Calculated properties

formula & case & functional & remark & result \\
\hline
Si(100)-2×1 with the dangling bond of every dimer atom saturated by one Cl & etch step (*Ge)2(*SiCl)SiCl + HCl(g) → (*Ge)(*SiCl)SiCl2 + *GeH (HCl breaking the Si-Ge back bond; Ge in place of two of the site's Si neighbours), 1.18 nm² supercell & transition-state theory on rev-vdW-DF2//r²SCAN+rVV10 & r2SCAN+rVV10 missed its lab check on barriers & log10 of the rate of crossing the barrier in s⁻¹ (from the gas at 1 Torr, per free site, 25 °C) -20.0; log10 of the rate of crossing the barrier in s⁻¹ (from the gas at 1 Torr, per free site, 250 °C) -10.2; log10 of the rate of crossing the barrier in s⁻¹ (from the gas at 1 Torr, per free site, 600 °C) -4.9; log10 of the rate constant of crossing the barrier in s⁻¹ (from the adsorbed state, 25 °C) -13.7 \\
the gas-phase dissociative ionization e⁻ + TeH(SH) → Te(SH)⁺ + H + 2 e⁻ & - & r²SCAN-D4//ωB97X-D3(BJ) & not checked against measurements; a ground state's spin is unsure & thermochemical threshold energy at 0 K 10.95 eV \\